Relaxed structures from a DFT study of the P vacancy at the In core of the perfect 60° dislocation in InP (F-43m)

They can include metastable forms and reference structures, such as a clean host or a free molecule. Learned potentials proposed many of the starting structures, and made any amorphous part.

The defect in the dipole's cell (In288P287, charge +1), relaxed in r2SCAN:
575
Lattice="19.6787 -20.5315 -0.9592 23.5939 20.5315 0.4259 0 0 16.707" pbc="T T T"
P 23.978 -3.821 -0.055
In 19.063 -2.974 -0.063
P 16.724 -3.883 0.043
In 26.384 -2.948 -0.017
P 21.732 -7.243 0.127
In 24.136 -6.388 0.104
P 21.506 -17.529 0.211
In 23.966 -16.656 0.205
P 24.133 -14.087 0.225
In 26.58 -13.261 0.231
P 26.643 -10.67 0.198
In 21.783 -9.807 0.203
In 29.079 -9.82 0.224
P 29.102 -7.197 0.157
In 16.914 -6.422 0.21
P 31.653 -3.654 0.237
P 11.425 -0.634 0.242
In 16.781 -16.68 0.266
P 16.939 -14.126 0.335
In 19.337 -13.237 0.261
P 19.383 -10.68 0.261
In 31.549 -6.316 0.255
In 14.622 -9.854 0.398
P 14.558 -7.324 0.411
In 34.283 -2.89 0.441
P 12.243 -10.725 0.534
In 12.069 -3.088 0.457
In 9.834 -6.62 0.642
P 42.13 -0.458 0.584
In 37.427 0.436 0.609
P 34.938 -0.39 0.669
P 7.418 -7.336 0.765
P 9.811 -4.132 0.804
P 37.969 2.952 0.763
In 5.364 -2.931 0.935
In 33.404 4.043 0.927
In 35.845 7.289 0.889
P 31.055 3.122 1.017
P 33.428 6.55 0.995
P 6.038 -0.445 1.144
In 1.312 0.47 1.107
In 31.023 10.68 1.101
In 8.571 0.381 1.168
P 9.209 2.897 1.196
In 28.665 7.346 1.161
P 28.626 9.87 1.2
In 11.791 3.598 1.277
In 26.439 3.893 1.334
P 11.772 6.248 1.258
P 26.31 6.435 1.291
In 14.186 7.198 1.322
P 14.213 9.816 1.266
P 21.487 9.818 1.341
In 16.649 10.664 1.329
In 23.882 10.707 1.306
P 16.736 13.249 1.337
P 23.955 13.26 1.348
In 26.352 14.158 1.299
P 16.854 2.951 1.44
P 24.107 2.964 1.448
P 19.113 6.39 1.378
In 21.513 7.258 1.364
In 19.183 14.093 1.372
P 19.412 16.654 1.444
P 26.55 16.706 1.398
In 21.869 17.553 1.442
P 14.93 -0.56 1.465
In 19.257 3.825 1.464
In 17.268 0.401 1.629
P 22.224 -0.45 1.698
P 29.322 -0.449 1.726
In 24.6 0.442 1.659
P 20.304 -3.842 2.044
In 22.684 -2.979 2.006
P 27.694 -3.817 2.091
In 15.509 -3.008 2.112
In 31.417 0.831 2.085
P 25.38 -7.246 2.201
In 20.499 -6.395 2.209
In 27.801 -6.395 2.229
In 30.12 -2.893 2.195
P 17.916 -17.566 2.344
In 20.34 -16.657 2.303
P 20.515 -14.099 2.344
In 22.933 -13.233 2.314
P 22.99 -10.666 2.292
P 30.279 -10.732 2.327
In 25.411 -9.823 2.28
P 18.122 -7.272 2.297
In 15.802 -13.233 2.436
In 18.193 -9.82 2.355
P 32.758 -7.199 2.358
P 15.811 -10.696 2.475
In 13.369 -6.482 2.512
In 35.226 -6.403 2.469
P 13.23 -3.962 2.524
P 35.42 -3.825 2.537
In 11.054 -9.913 2.638
In 37.933 -2.992 2.582
P 11.023 -7.406 2.713
P 38.544 -0.479 2.687
In 41.002 0.437 2.675
In 34.057 0.684 2.843
In 6.295 -6.441 2.872
In 8.784 -3.178 2.922
In 36.933 3.922 2.869
P 6.381 -3.907 3.003
P 34.536 3.168 2.996
P 37.009 6.446 2.962
In 29.911 4.029 3.13
In 32.258 7.372 3.099
P 2.442 -0.422 3.192
In 4.913 0.465 3.227
P 29.871 6.539 3.233
P 32.222 9.882 3.175
P 9.529 -0.734 3.288
P 5.471 2.996 3.251
In 7.983 3.792 3.279
P 8.1 6.38 3.284
In 10.566 7.175 3.334
In 27.452 10.729 3.3
In 13.56 0.251 3.427
P 13.135 2.835 3.387
P 27.636 3.006 3.423
P 15.449 6.364 3.427
P 22.735 6.399 3.449
In 25.11 7.295 3.38
P 17.864 9.807 3.422
P 25.07 9.842 3.383
In 13.013 10.71 3.352
In 20.282 10.67 3.43
P 27.489 13.265 3.371
In 22.784 14.126 3.442
In 15.548 3.776 3.496
In 22.891 3.845 3.524
In 17.869 7.231 3.458
P 20.369 13.234 3.457
P 23.014 16.679 3.523
In 25.438 17.595 3.498
P 20.516 2.966 3.566
In 20.942 0.426 3.749
P 18.567 -0.456 3.753
P 25.762 -0.478 3.82
In 28.072 0.497 3.75
P 23.941 -3.85 4.123
In 19.063 -2.973 4.111
In 26.347 -2.993 4.131
P 16.724 -3.88 4.218
P 21.717 -7.256 4.305
P 29.098 -7.197 4.33
In 24.12 -6.412 4.277
P 31.592 -3.578 4.311
P 21.503 -17.528 4.386
In 16.798 -16.677 4.446
In 23.965 -16.658 4.381
P 24.131 -14.089 4.402
In 26.579 -13.263 4.409
In 19.341 -13.24 4.441
P 19.38 -10.684 4.439
P 26.643 -10.673 4.374
In 21.778 -9.818 4.38
In 29.079 -9.815 4.402
In 16.917 -6.418 4.386
In 31.523 -6.236 4.399
P 11.425 -0.632 4.419
P 16.945 -14.125 4.514
In 14.628 -9.846 4.575
P 14.561 -7.317 4.587
In 12.071 -3.085 4.635
In 34.222 -2.893 4.605
P 12.249 -10.712 4.711
In 9.836 -6.618 4.819
P 42.13 -0.457 4.758
In 37.481 0.438 4.798
P 7.419 -7.331 4.943
P 35.012 -0.419 4.879
P 37.99 2.96 4.944
P 9.813 -4.13 4.982
In 5.364 -2.933 5.11
In 33.44 4.07 5.112
In 35.859 7.305 5.066
P 31.08 3.186 5.227
P 33.44 6.574 5.174
P 6.036 -0.445 5.321
In 8.57 0.38 5.345
In 1.312 0.471 5.282
In 28.663 7.355 5.332
In 31.024 10.686 5.279
P 9.208 2.896 5.373
P 11.771 6.247 5.435
P 28.625 9.877 5.375
In 11.79 3.597 5.454
In 26.439 3.893 5.495
P 26.309 6.435 5.462
In 14.187 7.195 5.503
In 21.513 7.257 5.532
P 14.215 9.811 5.454
P 21.488 9.818 5.515
In 16.65 10.663 5.509
In 23.881 10.714 5.471
P 16.738 13.247 5.52
P 23.955 13.265 5.521
In 26.355 14.156 5.474
P 14.933 -0.56 5.64
P 16.854 2.951 5.614
P 24.104 2.966 5.625
In 19.256 3.823 5.634
P 19.113 6.388 5.552
In 19.183 14.093 5.551
P 19.414 16.655 5.624
P 26.551 16.704 5.574
In 21.87 17.554 5.621
In 17.273 0.401 5.798
P 22.164 -0.465 5.891
P 29.333 -0.422 5.879
In 24.518 0.436 5.862
P 20.288 -3.851 6.223
In 22.665 -2.99 6.181
In 31.434 0.868 6.184
P 27.688 -3.806 6.254
In 15.513 -3.007 6.29
In 30.125 -2.895 6.325
P 25.379 -7.247 6.376
In 20.493 -6.403 6.388
In 27.799 -6.387 6.396
P 17.925 -17.564 6.528
In 20.347 -16.657 6.483
P 20.518 -14.099 6.524
In 22.936 -13.233 6.492
P 22.991 -10.666 6.47
P 30.279 -10.73 6.503
In 18.192 -9.823 6.533
In 25.413 -9.824 6.455
P 18.116 -7.276 6.476
P 32.737 -7.165 6.507
In 15.804 -13.233 6.614
In 35.212 -6.396 6.641
P 15.81 -10.696 6.652
In 13.372 -6.479 6.69
P 13.233 -3.959 6.702
P 35.401 -3.818 6.697
In 11.058 -9.907 6.817
In 37.92 -2.992 6.754
P 11.025 -7.401 6.891
P 38.572 -0.487 6.878
In 41.021 0.438 6.858
In 34.054 0.682 7.001
In 36.943 3.923 7.048
In 6.296 -6.439 7.051
In 8.785 -3.177 7.099
P 37.011 6.447 7.139
P 6.382 -3.905 7.18
P 34.548 3.165 7.178
In 29.91 4.067 7.323
In 32.264 7.382 7.279
P 2.437 -0.42 7.371
In 4.91 0.465 7.404
P 5.469 2.996 7.429
P 29.869 6.569 7.413
P 32.225 9.892 7.354
P 9.53 -0.734 7.465
In 7.982 3.792 7.456
P 8.1 6.38 7.462
In 10.566 7.177 7.511
In 25.097 7.322 7.533
In 13.005 10.737 7.521
In 27.455 10.73 7.479
P 27.491 13.266 7.549
In 13.564 0.252 7.603
P 13.136 2.835 7.564
P 27.634 3.036 7.597
P 15.452 6.363 7.606
P 22.731 6.406 7.622
In 17.873 7.229 7.634
P 17.867 9.806 7.6
P 25.066 9.862 7.552
In 20.285 10.669 7.606
P 20.372 13.234 7.635
In 22.787 14.123 7.62
P 20.506 2.968 7.743
In 15.551 3.774 7.674
In 22.876 3.853 7.69
P 23.015 16.678 7.701
In 25.438 17.595 7.674
P 18.544 -0.463 7.938
In 20.907 0.428 7.936
In 28.067 0.526 7.88
P 25.762 -0.463 7.997
P 23.938 -3.847 8.298
In 19.063 -2.978 8.294
In 26.339 -2.985 8.287
In 24.121 -6.411 8.45
P 16.723 -3.883 8.4
P 21.718 -7.256 8.483
P 29.097 -7.193 8.5
P 31.579 -3.555 8.484
P 21.504 -17.529 8.568
In 16.798 -16.677 8.627
In 23.965 -16.658 8.56
P 24.133 -14.089 8.581
In 26.58 -13.261 8.586
In 19.34 -13.24 8.619
P 19.379 -10.684 8.618
P 26.643 -10.671 8.551
In 21.778 -9.818 8.557
In 29.079 -9.813 8.576
In 16.916 -6.421 8.566
In 31.519 -6.223 8.564
P 11.428 -0.631 8.595
P 16.944 -14.125 8.694
In 14.628 -9.848 8.753
P 14.56 -7.319 8.766
In 12.071 -3.085 8.813
In 34.221 -2.892 8.775
P 12.249 -10.713 8.889
In 9.837 -6.617 8.999
P 42.126 -0.457 8.95
P 35.015 -0.424 9.036
In 37.483 0.438 8.971
P 7.421 -7.329 9.122
P 37.99 2.959 9.125
P 9.813 -4.13 9.16
In 35.858 7.304 9.242
In 5.365 -2.931 9.287
In 33.442 4.07 9.288
P 31.071 3.21 9.414
P 33.44 6.573 9.352
P 6.038 -0.443 9.497
In 8.572 0.382 9.521
In 1.31 0.47 9.466
P 9.209 2.898 9.55
In 28.67 7.36 9.521
In 31.026 10.688 9.461
In 11.792 3.599 9.631
In 26.389 3.982 9.614
P 11.772 6.251 9.612
P 26.293 6.501 9.624
P 14.212 9.823 9.62
P 28.627 9.882 9.559
In 26.354 14.158 9.649
P 19.115 6.389 9.731
In 14.186 7.202 9.677
In 21.515 7.259 9.71
P 21.489 9.818 9.692
In 16.65 10.668 9.683
In 23.884 10.708 9.655
P 16.734 13.253 9.69
P 23.957 13.261 9.699
In 19.181 14.094 9.726
P 26.551 16.706 9.75
P 14.929 -0.562 9.821
P 16.854 2.95 9.794
P 24.091 2.979 9.795
In 19.255 3.824 9.816
P 19.409 16.657 9.797
In 21.867 17.554 9.797
In 17.267 0.4 9.986
In 24.482 0.448 10.018
P 22.147 -0.47 10.072
P 29.331 -0.4 10.057
P 20.3 -3.849 10.406
P 27.682 -3.811 10.414
In 22.682 -2.992 10.368
In 31.432 0.902 10.379
In 15.509 -3.009 10.469
In 30.101 -2.906 10.497
P 22.991 -10.664 10.648
In 25.412 -9.821 10.631
P 25.379 -7.242 10.553
In 20.496 -6.402 10.567
In 27.801 -6.396 10.566
P 17.919 -17.567 10.71
In 20.343 -16.658 10.663
P 20.516 -14.099 10.703
In 22.935 -13.232 10.67
P 30.279 -10.723 10.68
In 18.19 -9.824 10.711
P 18.119 -7.277 10.655
P 32.745 -7.16 10.668
In 15.798 -13.237 10.793
P 15.808 -10.7 10.831
In 35.221 -6.391 10.818
In 13.37 -6.483 10.869
P 13.231 -3.962 10.88
P 35.403 -3.813 10.87
In 37.922 -2.988 10.929
In 11.058 -9.912 10.996
In 40.996 0.437 11.046
P 11.024 -7.406 11.07
P 38.534 -0.477 11.076
In 34.051 0.665 11.147
In 6.295 -6.437 11.228
In 36.93 3.918 11.226
In 8.784 -3.176 11.276
P 37.003 6.441 11.317
P 6.381 -3.904 11.357
P 34.537 3.146 11.351
P 2.442 -0.423 11.549
In 29.947 4.063 11.541
In 32.266 7.377 11.462
P 32.226 9.886 11.534
P 9.529 -0.733 11.641
In 4.914 0.466 11.582
P 5.472 2.997 11.607
In 7.985 3.795 11.634
P 8.101 6.384 11.64
P 29.872 6.567 11.607
In 27.797 0.766 11.658
P 13.136 2.836 11.741
P 27.58 3.226 11.745
In 10.567 7.181 11.689
In 25.099 7.31 11.74
P 25.067 9.853 11.738
In 13.008 10.735 11.694
In 27.45 10.736 11.658
P 27.488 13.271 11.726
In 13.56 0.252 11.782
P 15.452 6.365 11.779
P 22.729 6.408 11.804
In 17.873 7.231 11.811
P 17.867 9.808 11.774
In 20.286 10.669 11.783
P 20.371 13.233 11.809
In 22.787 14.122 11.796
In 25.438 17.594 11.85
P 20.51 2.969 11.924
In 15.55 3.777 11.851
In 22.878 3.858 11.876
P 23.015 16.676 11.875
P 18.553 -0.461 12.12
In 20.92 0.431 12.136
P 25.737 -0.465 12.197
P 23.98 -3.823 12.49
In 19.061 -2.978 12.472
In 26.397 -2.974 12.466
In 24.135 -6.392 12.63
P 16.722 -3.888 12.576
P 31.608 -3.545 12.641
P 21.507 -17.528 12.744
In 23.967 -16.655 12.737
P 26.645 -10.664 12.728
In 21.784 -9.809 12.735
P 21.732 -7.244 12.662
P 29.1 -7.181 12.679
In 16.909 -6.428 12.743
In 31.536 -6.262 12.738
In 16.787 -16.68 12.806
P 24.134 -14.085 12.758
In 26.581 -13.257 12.764
In 19.338 -13.238 12.797
P 19.384 -10.681 12.795
In 29.08 -9.811 12.758
P 11.425 -0.632 12.774
P 16.941 -14.127 12.871
In 14.611 -9.868 12.93
P 14.554 -7.335 12.942
In 12.07 -3.085 12.99
In 34.253 -2.879 12.958
P 12.232 -10.751 13.066
P 42.13 -0.46 13.12
In 9.835 -6.617 13.175
P 34.921 -0.393 13.246
In 37.419 0.44 13.171
P 7.419 -7.329 13.298
P 9.811 -4.13 13.336
P 37.974 2.953 13.304
In 35.818 7.258 13.419
In 5.364 -2.931 13.465
In 33.351 3.956 13.46
P 33.401 6.482 13.523
In 1.313 0.47 13.64
P 31.011 2.948 13.579
In 31.024 10.689 13.636
P 6.038 -0.444 13.675
In 8.571 0.382 13.698
P 9.21 2.898 13.726
In 28.662 7.371 13.703
P 28.622 9.89 13.736
In 11.792 3.599 13.808
P 11.773 6.25 13.787
P 26.302 6.466 13.826
P 14.214 9.819 13.793
In 23.883 10.708 13.836
In 26.353 14.157 13.829
In 26.399 3.933 13.918
P 19.114 6.39 13.909
In 14.187 7.2 13.851
In 21.513 7.259 13.894
P 21.488 9.818 13.871
In 16.651 10.666 13.858
P 16.736 13.251 13.866
P 23.955 13.261 13.877
In 19.184 14.093 13.901
P 26.55 16.705 13.927
P 14.929 -0.562 13.997
P 16.855 2.951 13.97
P 24.083 2.979 13.983
In 19.257 3.826 13.996
P 19.412 16.654 13.969
In 21.87 17.551 13.972
In 17.266 0.401 14.163
P 22.189 -0.453 14.257
In 24.539 0.467 14.276
In 22.683 -2.978 14.546
P 20.304 -3.845 14.578
P 27.774 -3.705 14.627
In 15.509 -3.009 14.644
P 25.41 -7.204 14.732
In 20.496 -6.398 14.742
In 20.346 -16.653 14.837
In 22.942 -13.22 14.846
P 23.006 -10.648 14.824
In 25.429 -9.797 14.81
P 18.119 -7.279 14.83
In 27.838 -6.354 14.757
In 30.304 -3.252 14.799
P 17.922 -17.565 14.882
P 20.523 -14.093 14.878
P 30.281 -10.729 14.855
In 18.184 -9.828 14.886
P 32.744 -7.174 14.857
In 30.959 0.679 14.928
In 15.778 -13.252 14.966
P 15.801 -10.711 15.006
In 13.369 -6.485 15.043
In 35.22 -6.398 14.994
P 35.414 -3.82 15.049
P 13.23 -3.965 15.055
In 37.932 -2.994 15.105
In 11.053 -9.917 15.168
P 11.023 -7.41 15.243
P 38.545 -0.483 15.233
In 41.003 0.438 15.211
In 33.816 0.63 15.338
In 6.293 -6.438 15.405
In 36.88 3.881 15.397
P 6.38 -3.905 15.534
In 8.782 -3.176 15.453
P 34.475 3.091 15.53
P 36.982 6.412 15.492
In 29.896 4.043 15.631
In 32.265 7.364 15.622
P 2.442 -0.423 15.724
P 32.224 9.874 15.703
P 9.528 -0.734 15.818
In 4.914 0.465 15.758
P 5.472 2.996 15.783
In 7.985 3.793 15.81
P 8.102 6.381 15.815
P 29.875 6.545 15.762
In 27.449 10.735 15.839
P 13.136 2.835 15.918
In 10.568 7.176 15.864
In 25.105 7.307 15.925
P 25.067 9.851 15.918
In 13.012 10.725 15.869
P 27.487 13.27 15.905
In 13.56 0.251 15.958
P 27.622 3.022 15.957
In 15.55 3.776 16.027
P 15.451 6.365 15.955
P 22.732 6.408 15.984
In 17.871 7.231 15.989
P 17.865 9.808 15.952
In 20.284 10.669 15.961
P 20.37 13.233 15.987
In 22.786 14.121 15.974
In 25.438 17.594 16.027
In 28.298 0.511 16.137
P 20.511 2.968 16.103
In 22.88 3.856 16.069
P 23.015 16.676 16.053
P 18.556 -0.458 16.293
P 25.929 -0.42 16.309
In 20.924 0.428 16.306
